Relaxed structures from a DFT study of interstitial O near the interface of SiO2 on the polar faces of GaN

They can include metastable forms and reference structures, such as a clean host or a free molecule. Learned potentials proposed many of the starting structures, and made any amorphous part.

A periodic cell (Ga79H6N75O74Si33), relaxed in HSE06:
267
Lattice="11.4786 0 0 -0.4415 11.4701 0 0.483 -0.349 25.1699" pbc="T T T"
N 2.3 8.857 0.444
N 8.453 7.215 0.513
N 4.587 11.121 0.614
N 9.375 4.192 0.703
N 6.242 4.887 0.749
N 3.219 5.739 0.718
N 0.115 6.488 0.721
N 5.405 8.018 0.695
N 10.704 9.571 0.83
N 1.884 0.467 0.853
N 10.306 1.197 0.913
N 7.189 1.932 0.905
N 1.004 3.474 0.853
N 7.712 10.36 0.855
N 4.103 2.726 0.97
Ga 4.067 9.355 1.224
Ga 8.007 5.441 1.265
Ga 1.876 7.069 1.268
Ga 10.249 7.742 1.257
Ga 7.191 8.554 1.33
Ga 1.023 10.095 1.32
Ga 6.75 0.12 1.393
Ga 3.711 0.888 1.36
Ga 8.969 2.44 1.438
Ga 2.757 4.001 1.436
Ga 11.117 4.746 1.363
Ga 4.991 6.209 1.374
Ga 0.557 1.709 1.502
Ga 5.871 3.192 1.527
Ga 9.448 10.895 1.495
N 1.89 7.048 3.25
N 10.242 7.776 3.243
N 4.081 9.32 3.223
N 3.668 0.892 3.337
N 11.138 4.725 3.319
N 8.049 5.498 3.253
N 4.976 6.259 3.314
N 7.179 8.538 3.281
N 1.013 10.07 3.282
N 6.741 0.122 3.35
N 0.574 1.678 3.421
N 8.941 2.44 3.388
N 5.858 3.194 3.439
N 2.757 3.979 3.368
N 9.407 10.845 3.417
Ga 3.206 5.77 3.949
Ga 0.111 6.523 3.901
Ga 8.497 7.262 3.933
Ga 5.402 8.052 3.923
Ga 2.339 8.816 3.931
Ga 10.732 9.54 3.944
Ga 1.902 0.376 3.967
Ga 10.277 1.17 4.019
Ga 7.18 1.902 4.008
Ga 4.074 2.682 4.001
Ga 0.991 3.475 3.995
Ga 9.366 4.243 3.957
Ga 6.306 5 3.977
Ga 7.625 10.316 3.971
Ga 4.533 11.08 3.962
N 1.884 0.373 5.92
N 7.162 1.911 5.942
N 4.068 2.688 5.949
N 0.989 3.456 5.924
N 9.362 4.24 5.905
N 6.294 5.001 5.923
N 3.217 5.754 5.894
N 0.117 6.515 5.873
N 8.494 7.273 5.893
N 5.41 8.048 5.895
N 2.341 8.82 5.893
N 10.735 9.548 5.895
N 7.622 10.317 5.925
N 4.533 11.085 5.925
N 10.272 1.155 5.962
Ga 8.93 2.448 6.526
Ga 5.848 3.214 6.549
Ga 11.139 4.724 6.524
Ga 1.896 7.029 6.502
Ga 10.259 7.781 6.53
Ga 9.404 10.812 6.538
Ga 6.742 0.123 6.564
Ga 3.641 0.89 6.552
Ga 0.579 1.666 6.555
Ga 2.741 3.984 6.559
Ga 8.046 5.504 6.579
Ga 4.971 6.268 6.566
Ga 7.175 8.539 6.563
Ga 4.099 9.308 6.577
Ga 1.002 10.069 6.569
N 8.913 2.446 8.45
N 1.919 7.026 8.429
N 6.749 0.129 8.522
N 3.634 0.897 8.505
N 0.586 1.651 8.506
N 5.841 3.226 8.494
N 2.712 3.985 8.502
N 11.133 4.696 8.466
N 8.028 5.499 8.54
N 4.974 6.267 8.528
N 10.251 7.776 8.482
N 7.181 8.541 8.527
N 0.998 10.07 8.544
N 9.422 10.793 8.488
N 4.111 9.313 8.556
Ga 10.251 1.159 9.009
Ga 0.149 6.499 8.993
Ga 7.159 1.941 9.11
Ga 4.054 2.715 9.078
Ga 9.363 4.209 9.117
Ga 2.317 8.777 9.138
Ga 7.659 10.325 9.147
Ga 4.528 11.133 9.136
Ga 1.898 0.384 9.189
Ga 0.963 3.433 9.178
Ga 6.262 4.989 9.216
Ga 3.204 5.75 9.175
Ga 8.497 7.27 9.187
Ga 5.443 8.019 9.203
Ga 10.728 9.518 9.197
N 10.147 1.166 10.881
N 0.211 6.487 10.858
N 4.049 2.763 10.955
N 7.111 1.95 11.058
N 9.344 4.197 11.058
N 3.221 5.721 11.096
N 2.36 8.75 11.086
N 7.727 10.338 11.093
N 4.533 11.144 11.119
N 1.622 0.213 11.178
N 0.881 3.381 11.194
N 6.234 4.997 11.23
N 8.484 7.254 11.164
N 5.459 8.05 11.222
N 10.724 9.416 11.241
Ga 4.098 9.336 11.474
Ga 11.1 4.809 11.59
Ga 6.826 0.139 11.666
Ga 0.328 1.562 11.736
Ga 8.89 2.413 11.652
Ga 5.779 3.193 11.682
Ga 10.319 7.544 11.656
Ga 9.517 10.88 11.658
Ga 2.712 3.934 11.785
Ga 8.027 5.452 11.772
Ga 1.889 6.945 11.776
Ga 7.249 8.604 11.875
Ga 1.016 9.89 11.922
Ga 4.043 1.141 11.951
Ga 4.895 6.266 11.95
O 2.282 0.887 12.34
O 10.62 6.021 13.046
O 10.91 0.331 13.166
O 5.035 2.158 13.245
H 2.711 3.915 13.314
H 1.676 6.893 13.291
O 6.634 -0.148 13.413
O 8.935 2.029 13.426
O 8.19 5.304 13.565
O 7.395 8.964 13.661
O 1.452 9.684 13.66
O 4.794 6.372 13.778
Si 9.798 0.95 14.244
Si 9.608 5.576 14.251
Si 7.055 10.376 14.383
O 8.468 11.151 14.74
Si 5.008 2.475 14.862
O 3.188 8.077 14.929
Si 2.377 9.476 14.944
O 6.096 3.676 14.954
O 10.157 4.266 14.995
O 3.523 10.642 14.966
Si 3.942 6.663 15.119
O 3.543 2.942 15.34
O 2.812 5.491 15.31
O 9.631 6.834 15.274
O 10.579 1.689 15.45
O 5.427 1.2 15.741
O 0.997 3.488 15.694
O 6.084 10.248 15.686
Si 10.907 3.201 15.944
Si 2.5 4.033 15.93
Si 4.722 11.081 15.973
O 7.401 5.851 16.071
Si 6.819 4.331 16.236
O 1.531 9.55 16.305
O 4.803 6.747 16.534
Si 8.549 6.958 16.455
O 7.943 3.302 16.746
O 8.206 8.531 16.67
O 10.507 9.879 16.867
O 5.674 4.443 17.378
O 10.384 3.328 17.491
O 2.64 4.144 17.512
Si 0.499 9.588 17.515
Si 9.031 9.662 17.502
O 4.248 10.81 17.492
O 8.122 10.985 17.695
Si 5.292 5.943 17.878
O 9.144 6.487 17.882
Si 8.86 3.205 18.083
O 0.527 8.166 18.312
O 0.919 10.791 18.532
O 6.626 6.449 18.703
O 8.591 1.826 18.862
Si 2.765 4.879 18.924
O 4.077 5.839 18.931
Si 4.894 -0.179 19.025
Si 8.025 0.323 19.01
O 9.386 9.21 19.021
O 8.402 4.38 19.111
Si 8.16 5.986 19.073
O 6.436 0.27 19.156
O 1.474 5.806 19.22
O 4.011 1.158 19.282
Si 0.999 7.303 19.602
O 2.932 3.658 19.948
O 4.04 10.048 20.007
Si 1.209 -0.133 20.056
O 2.273 8.057 20.242
O 1.659 1.407 20.265
Si 3.141 2.1 20.28
Si 9.449 10.114 20.369
O 8.166 11.086 20.352
O 8.614 6.64 20.466
O 10.712 11.109 20.485
O 11.244 7.139 20.661
Si 2.881 9.382 20.942
O 1.7 10.479 21.05
Si 9.784 7.376 21.308
O 9.504 8.962 21.484
O 3.958 2.188 21.668
O 5.354 0.046 22.349
O 3.247 8.934 22.466
Si 4.826 1.48 22.81
O 9.66 6.767 22.829
O 5.727 8.962 23.422
O 4.933 4.501 23.496
O 11.058 4.602 23.548
O 1.14 7.643 23.517
O 9.789 2.238 23.62
O 6.028 2.252 23.58
O 8.364 4.418 23.64
O 2.335 5.042 23.564
O 1.118 1.178 23.744
O 6.974 6.57 23.661
O 7.784 -0.244 23.825
O 4.27 6.923 23.814
O 8.312 8.642 23.835
Si 2.302 8.698 23.784
Ga 5.599 10.701 23.791
O 9.903 10.655 23.845
Ga 0.772 5.896 23.931
Si 8.526 7.058 23.945
O 1.654 10.196 23.88
O 3.693 1.035 23.951
Si 9.792 3.775 24.05
Ga 6.604 4.011 23.967
Ga 10.852 0.895 24.109
Si 3.781 5.39 24.092
Si 5.735 7.562 24.096
Si 2.313 0.275 24.265
Si 8.439 10.171 24.259
H 1.496 3.067 25.002
H 11.132 9.344 24.986
H 7.642 1.546 25.051
H 4.669 2.391 25.126

A periodic cell (Ga79H6N75O74Si33, charge -1, net moment 1 μB), relaxed in HSE06:
267
Lattice="11.4786 0 0 -0.4415 11.4701 0 0.483 -0.349 25.1699" pbc="T T T"
N 2.295 8.863 0.44
N 8.449 7.22 0.516
N 4.587 11.13 0.612
N 9.372 4.197 0.703
N 6.242 4.893 0.747
N 3.219 5.747 0.716
N 0.11 6.492 0.722
N 5.405 8.027 0.694
N 10.7 9.578 0.829
N 1.881 0.473 0.854
N 10.303 1.203 0.91
N 7.19 1.938 0.902
N 1.002 3.481 0.852
N 7.71 10.368 0.852
N 4.107 2.734 0.968
Ga 4.066 9.363 1.224
Ga 8.006 5.446 1.274
Ga 1.874 7.074 1.268
Ga 10.247 7.749 1.263
Ga 7.191 8.563 1.338
Ga 1.019 10.1 1.324
Ga 6.751 0.128 1.4
Ga 3.711 0.896 1.361
Ga 8.968 2.446 1.446
Ga 2.758 4.007 1.436
Ga 11.114 4.751 1.37
Ga 4.993 6.216 1.376
Ga 0.554 1.717 1.504
Ga 5.875 3.199 1.532
Ga 9.445 10.903 1.499
N 1.893 7.055 3.242
N 10.242 7.785 3.243
N 4.088 9.327 3.215
N 3.674 0.898 3.33
N 11.137 4.733 3.32
N 8.054 5.504 3.258
N 4.985 6.266 3.312
N 7.185 8.548 3.285
N 1.014 10.077 3.279
N 6.75 0.132 3.352
N 0.575 1.688 3.417
N 8.945 2.447 3.39
N 5.869 3.2 3.438
N 2.763 3.988 3.362
N 9.409 10.856 3.415
Ga 3.213 5.781 3.946
Ga 0.113 6.533 3.904
Ga 8.499 7.268 3.946
Ga 5.409 8.06 3.931
Ga 2.346 8.823 3.927
Ga 1.905 0.386 3.964
Ga 10.28 1.179 4.029
Ga 7.189 1.91 4.028
Ga 4.083 2.69 3.999
Ga 0.996 3.485 3.996
Ga 9.367 4.246 3.976
Ga 6.312 5.005 3.99
Ga 10.73 9.55 3.95
Ga 7.632 10.326 3.989
Ga 4.541 11.086 3.963
N 1.892 0.384 5.906
N 4.086 2.699 5.935
N 0.998 3.472 5.917
N 9.365 4.239 5.92
N 6.305 5.004 5.93
N 3.233 5.77 5.883
N 0.122 6.529 5.865
N 8.498 7.275 5.901
N 5.426 8.057 5.895
N 2.355 8.826 5.876
N 10.731 9.561 5.893
N 7.636 10.329 5.939
N 4.549 11.09 5.913
N 10.281 1.165 5.963
N 7.18 1.917 5.96
Ga 3.657 0.898 6.537
Ga 2.76 3.997 6.544
Ga 11.143 4.738 6.527
Ga 1.905 7.038 6.497
Ga 10.264 7.793 6.539
Ga 1.009 10.071 6.547
Ga 6.75 0.13 6.59
Ga 0.585 1.679 6.556
Ga 8.948 2.444 6.574
Ga 5.86 3.217 6.572
Ga 8.053 5.507 6.608
Ga 4.988 6.278 6.575
Ga 7.188 8.551 6.584
Ga 4.112 9.318 6.581
Ga 9.414 10.833 6.575
N 1.927 7.035 8.414
N 6.754 0.134 8.538
N 3.651 0.905 8.464
N 0.607 1.68 8.492
N 8.946 2.429 8.503
N 5.855 3.221 8.512
N 2.745 4.011 8.467
N 11.135 4.721 8.457
N 5.004 6.278 8.528
N 10.253 7.791 8.482
N 7.201 8.557 8.541
N 4.129 9.323 8.547
N 1.006 10.057 8.494
N 9.437 10.828 8.522
N 8.038 5.497 8.566
Ga 0.157 6.521 8.996
Ga 1.906 0.372 9.125
Ga 10.312 1.172 9.112
Ga 4.052 2.714 9.077
Ga 0.997 3.48 9.146
Ga 2.333 8.787 9.127
Ga 7.176 1.937 9.159
Ga 9.38 4.207 9.152
Ga 3.226 5.773 9.159
Ga 8.508 7.277 9.211
Ga 5.46 8.033 9.22
Ga 10.744 9.535 9.207
Ga 7.67 10.345 9.192
Ga 4.524 11.151 9.162
Ga 6.265 4.979 9.255
N 0.217 6.52 10.86
N 10.357 1.187 11.016
N 3.991 2.74 10.95
N 1.894 0.246 11.053
N 7.157 1.943 11.095
N 0.948 3.492 11.11
N 9.368 4.181 11.09
N 3.252 5.778 11.066
N 2.378 8.767 11.061
N 7.728 10.377 11.124
N 4.483 11.185 11.136
N 8.498 7.258 11.188
N 5.48 8.066 11.235
N 10.768 9.446 11.207
N 6.219 4.95 11.26
Ga 4.113 9.364 11.471
Ga 11.125 4.835 11.585
Ga 6.763 0.159 11.726
Ga 0.65 1.637 11.679
Ga 8.967 2.374 11.719
Ga 5.726 3.097 11.725
Ga 10.341 7.585 11.657
Ga 9.536 10.875 11.736
Ga 2.739 4.008 11.768
Ga 8.024 5.43 11.781
Ga 1.907 6.984 11.76
Ga 3.618 1.08 11.854
Ga 7.266 8.632 11.903
Ga 1.068 9.989 11.861
Ga 4.911 6.272 11.958
O 2.071 1.45 12.969
O 10.643 6.006 13.064
O 4.975 2.098 13.215
H 2.757 4.087 13.296
H 1.708 6.883 13.274
O 10.661 -0.087 13.37
O 6.095 11.2 13.438
O 8.885 1.886 13.461
O 8.195 5.289 13.572
O 1.454 9.659 13.601
O 7.414 8.94 13.704
O 4.749 6.385 13.79
Si 9.622 5.536 14.249
Si 9.688 0.788 14.333
Si 6.958 10.309 14.455
Si 4.97 2.421 14.813
O 6.066 3.626 14.936
Si 2.306 9.458 14.93
O 10.139 4.195 14.968
O 3.126 8.062 14.983
O 3.414 10.647 14.998
O 8.232 11.174 15.004
Si 3.893 6.649 15.133
O 3.521 2.917 15.33
O 2.774 5.466 15.339
O 9.63 6.768 15.306
O 10.547 1.605 15.454
O 5.391 1.157 15.725
O 0.967 3.434 15.701
O 5.927 10.117 15.707
Si 10.876 3.119 15.92
Si 2.47 3.987 15.923
Si 4.634 11.053 15.978
O 7.367 5.799 16.075
Si 6.777 4.277 16.221
O 1.408 9.525 16.263
O 4.767 6.716 16.548
Si 8.517 6.901 16.455
O 7.898 3.251 16.747
O 8.154 8.471 16.667
O 10.416 9.884 16.898
O 5.633 4.397 17.367
O 10.345 3.27 17.471
O 2.611 4.082 17.514
Si 0.421 9.587 17.502
Si 8.938 9.623 17.506
O 4.172 10.821 17.512
O 7.996 10.914 17.736
Si 5.256 5.893 17.876
O 9.105 6.445 17.892
Si 8.827 3.152 18.072
O 0.468 8.174 18.32
O 0.873 10.79 18.514
O 6.587 6.387 18.719
O 8.556 1.777 18.863
Si 2.714 4.845 18.91
O 4.041 5.782 18.934
Si 4.826 -0.173 19.035
Si 7.951 0.291 19.036
O 9.296 9.159 19.026
O 8.379 4.327 19.111
Si 8.126 5.931 19.076
O 6.362 0.282 19.201
O 1.43 5.796 19.171
O 3.94 1.161 19.293
Si 0.959 7.286 19.583
Si 1.147 -0.163 20.046
O 2.83 3.644 19.97
O 3.975 10.051 20.017
O 2.243 8.02 20.232
O 1.602 1.371 20.302
Si 3.071 2.091 20.299
Si 9.382 10.077 20.361
O 8.098 11.049 20.377
O 8.586 6.586 20.474
O 10.643 11.08 20.451
O 11.215 7.107 20.655
Si 2.824 9.356 20.932
O 1.613 10.42 21.039
Si 9.754 7.343 21.299
O 9.469 8.928 21.479
O 3.917 2.187 21.672
O 5.335 0.051 22.351
O 3.216 8.92 22.454
Si 4.807 1.487 22.805
O 9.645 6.756 22.832
O 5.713 8.971 23.42
O 4.926 4.508 23.495
O 11.054 4.603 23.547
O 1.116 7.653 23.528
O 9.786 2.242 23.617
O 6.017 2.26 23.563
O 8.357 4.414 23.638
O 2.33 5.057 23.564
O 1.112 1.183 23.744
O 6.967 6.576 23.662
O 7.78 -0.24 23.817
O 4.268 6.93 23.814
O 8.305 8.646 23.837
Si 2.287 8.702 23.785
Ga 5.594 10.712 23.79
O 9.897 10.659 23.839
Ga 0.762 5.902 23.936
Si 8.519 7.063 23.95
O 1.654 10.206 23.877
O 3.685 1.048 23.958
Ga 6.597 4.015 23.968
Ga 10.846 0.898 24.11
Si 9.787 3.777 24.051
Si 3.777 5.399 24.093
Si 5.731 7.571 24.097
Si 2.307 0.282 24.27
Si 8.434 10.176 24.258
H 7.646 1.55 25.048
H 1.493 3.076 25.001
H 11.128 9.348 24.985
H 4.673 2.399 25.124

A periodic cell (Ga79H6N75O74Si33, charge -1, net moment 1 μB), relaxed in HSE06:
267
Lattice="11.4786 0 0 -0.4415 11.4701 0 0.483 -0.349 25.1699" pbc="T T T"
N 2.304 8.864 0.442
N 8.458 7.222 0.517
N 4.596 11.131 0.613
N 9.383 4.199 0.701
N 6.25 4.896 0.744
N 3.227 5.748 0.72
N 0.119 6.493 0.726
N 5.412 8.031 0.697
N 10.713 9.579 0.83
N 1.894 0.474 0.855
N 10.316 1.202 0.909
N 7.2 1.939 0.899
N 1.014 3.483 0.854
N 7.722 10.371 0.856
N 4.117 2.735 0.967
Ga 4.074 9.366 1.23
Ga 8.016 5.448 1.271
Ga 1.883 7.078 1.271
Ga 10.257 7.752 1.265
Ga 7.201 8.565 1.339
Ga 1.031 10.102 1.328
Ga 6.76 0.13 1.4
Ga 3.723 0.898 1.363
Ga 8.98 2.446 1.44
Ga 2.77 4.009 1.44
Ga 11.125 4.752 1.37
Ga 5.003 6.218 1.375
Ga 0.566 1.717 1.504
Ga 5.886 3.201 1.528
Ga 9.459 10.903 1.502
N 1.907 7.065 3.244
N 10.258 7.792 3.246
N 4.099 9.332 3.224
N 3.689 0.902 3.331
N 11.154 4.738 3.32
N 8.069 5.511 3.253
N 4.999 6.272 3.309
N 7.2 8.55 3.284
N 1.029 10.081 3.282
N 6.762 0.134 3.352
N 0.591 1.69 3.417
N 8.962 2.45 3.383
N 5.883 3.205 3.435
N 2.779 3.993 3.368
N 9.427 10.857 3.419
Ga 3.227 5.792 3.945
Ga 0.129 6.54 3.904
Ga 8.518 7.274 3.948
Ga 5.424 8.065 3.93
Ga 2.356 8.83 3.942
Ga 1.921 0.388 3.967
Ga 10.296 1.182 4.028
Ga 7.205 1.914 4.018
Ga 4.1 2.691 3.999
Ga 1.01 3.487 3.996
Ga 9.38 4.251 3.966
Ga 6.327 5.012 3.984
Ga 10.751 9.554 3.963
Ga 7.647 10.328 3.984
Ga 4.554 11.092 3.971
N 1.913 0.387 5.908
N 7.201 1.924 5.946
N 4.107 2.698 5.937
N 1.016 3.474 5.919
N 9.38 4.249 5.905
N 6.325 5.014 5.922
N 3.248 5.79 5.88
N 0.144 6.54 5.862
N 8.525 7.285 5.904
N 5.445 8.065 5.893
N 2.364 8.84 5.896
N 10.763 9.567 5.909
N 7.654 10.332 5.93
N 4.562 11.099 5.926
N 10.3 1.169 5.961
Ga 2.786 4.011 6.519
Ga 11.156 4.753 6.509
Ga 1.916 7.05 6.516
Ga 6.775 0.138 6.577
Ga 3.664 0.903 6.557
Ga 0.607 1.673 6.555
Ga 8.966 2.457 6.559
Ga 5.887 3.226 6.557
Ga 8.074 5.516 6.605
Ga 5.007 6.286 6.57
Ga 10.292 7.798 6.557
Ga 7.209 8.556 6.582
Ga 4.128 9.32 6.582
Ga 1.031 10.095 6.592
Ga 9.432 10.832 6.568
N 2.783 4.033 8.437
N 11.149 4.736 8.428
N 1.937 7.056 8.439
N 6.788 0.145 8.521
N 3.657 0.911 8.499
N 0.627 1.67 8.491
N 8.963 2.448 8.481
N 5.889 3.235 8.494
N 5.027 6.287 8.521
N 10.292 7.794 8.502
N 7.224 8.562 8.539
N 4.148 9.321 8.547
N 9.457 10.818 8.508
N 8.064 5.511 8.56
N 1.036 10.109 8.56
Ga 4.088 2.738 9.04
Ga 10.31 1.171 9.071
Ga 7.204 1.949 9.148
Ga 1.018 3.493 9.051
Ga 0.176 6.504 9.052
Ga 4.566 11.146 9.123
Ga 9.412 4.221 9.155
Ga 6.294 4.993 9.245
Ga 3.249 5.792 9.154
Ga 8.539 7.287 9.216
Ga 5.487 8.036 9.216
Ga 2.351 8.808 9.155
Ga 10.767 9.541 9.23
Ga 7.696 10.347 9.185
Ga 1.919 0.42 9.253
N 4.063 2.765 10.914
N 0.241 6.465 10.917
N 10.326 1.171 10.95
N 1.091 3.521 10.954
N 7.177 1.952 11.087
N 9.395 4.195 11.076
N 3.289 5.814 11.063
N 2.392 8.825 11.1
N 7.755 10.372 11.12
N 4.551 11.171 11.081
N 8.531 7.271 11.185
N 5.509 8.07 11.23
N 10.808 9.462 11.226
N 1.936 0.451 11.325
N 6.247 4.967 11.255
Ga 4.153 9.367 11.472
Ga 6.823 0.165 11.721
Ga 3.77 1.069 11.727
Ga 0.514 1.771 11.694
Ga 9.004 2.4 11.723
Ga 5.774 3.117 11.704
Ga 2.798 4.036 11.71
Ga 11.165 4.733 11.746
Ga 10.38 7.561 11.701
Ga 9.556 10.885 11.726
Ga 8.063 5.44 11.766
Ga 1.919 6.998 11.77
Ga 7.296 8.629 11.899
Ga 1.08 10.053 11.918
Ga 4.942 6.289 11.965
O 11.478 3.132 12.901
O 10.603 6.082 13.108
O 4.869 2.03 13.191
H 2.802 3.967 13.237
H 1.748 6.896 13.287
O 10.661 -0.03 13.359
O 8.764 1.826 13.427
O 6.057 11.156 13.409
O 8.172 5.285 13.562
O 7.399 8.918 13.704
O 1.38 9.659 13.657
O 4.729 6.4 13.794
Si 9.64 0.802 14.316
Si 9.574 5.588 14.274
Si 6.934 10.29 14.441
Si 4.891 2.379 14.798
O 5.986 3.589 14.915
O 3.07 8.035 15.011
Si 2.263 9.435 14.962
O 3.378 10.621 14.991
O 8.212 11.154 14.981
O 10.065 4.285 15.071
Si 3.854 6.627 15.132
O 3.43 2.857 15.301
O 2.752 5.423 15.304
O 9.531 6.838 15.306
O 10.457 1.646 15.442
O 5.341 1.133 15.714
O 5.899 10.104 15.692
O 0.905 3.437 15.761
Si 10.807 3.147 15.936
Si 2.419 3.963 15.921
Si 4.601 11.026 15.972
O 7.302 5.775 16.063
Si 6.713 4.249 16.202
O 1.382 9.529 16.302
Si 8.43 6.899 16.465
O 4.71 6.695 16.556
O 7.829 3.225 16.742
O 8.057 8.463 16.712
O 10.363 9.842 16.887
O 5.572 4.374 17.351
O 10.278 3.248 17.496
O 2.62 4.069 17.504
Si 0.363 9.566 17.517
Si 8.886 9.608 17.515
O 4.137 10.791 17.504
O 7.959 10.911 17.741
Si 5.205 5.866 17.878
O 9.042 6.423 17.886
Si 8.756 3.134 18.073
O 0.424 8.149 18.323
O 0.791 10.773 18.534
O 6.534 6.366 18.717
O 8.484 1.766 18.877
Si 2.678 4.817 18.909
Si 4.778 -0.199 19.028
Si 7.9 0.274 19.044
O 4.004 5.755 18.953
O 9.268 9.16 19.033
O 8.306 4.308 19.113
Si 8.072 5.912 19.078
O 6.312 0.252 19.204
O 1.388 5.765 19.155
O 3.889 1.134 19.277
Si 0.92 7.254 19.577
O 2.775 3.611 19.964
O 3.922 10.028 20.008
Si 1.096 -0.189 20.071
O 2.21 7.978 20.228
O 1.576 1.334 20.338
Si 3.039 2.063 20.301
Si 9.339 10.068 20.375
O 8.048 11.031 20.384
O 8.544 6.569 20.472
O 10.593 11.078 20.491
O 11.177 7.08 20.649
Si 2.783 9.319 20.926
O 1.559 10.366 21.041
Si 9.717 7.324 21.293
O 9.429 8.908 21.479
O 3.917 2.172 21.654
O 5.335 0.045 22.349
O 3.203 8.894 22.442
Si 4.811 1.485 22.794
O 9.627 6.744 22.827
O 5.709 8.972 23.419
O 6.023 2.261 23.545
O 4.928 4.506 23.498
O 11.058 4.607 23.545
O 1.108 7.658 23.541
O 9.797 2.24 23.619
O 8.362 4.407 23.638
O 2.334 5.06 23.568
O 1.122 1.181 23.744
O 6.966 6.575 23.668
O 7.786 -0.242 23.82
O 4.271 6.93 23.819
O 8.304 8.645 23.846
Si 2.29 8.698 23.787
Ga 5.599 10.713 23.79
O 9.904 10.656 23.837
Ga 0.765 5.903 23.939
O 1.675 10.209 23.876
O 3.693 1.056 23.955
Ga 6.6 4.013 23.963
Si 8.518 7.062 23.954
Ga 10.856 0.895 24.108
Si 9.794 3.777 24.05
Si 3.781 5.4 24.097
Si 5.733 7.574 24.101
Si 2.32 0.285 24.271
Si 8.441 10.176 24.261
H 7.658 1.55 25.046
H 1.507 3.079 25.003
H 11.14 9.349 24.985
H 4.677 2.399 25.123
